First-principles data

compound  symmetry  functional  result
IrNiScSi2  #119  DFT (r2SCAN)  size of the spin moment per nickel atom with spin-orbit interaction included 0.23 μB
Br6CsMgU  #163  r²SCAN+U  size of the spin moment per uranium atom with spin-orbit interaction included 2.68 μB; spin contribution to the total magnetic moment with SOC 2.90 μB per formula unit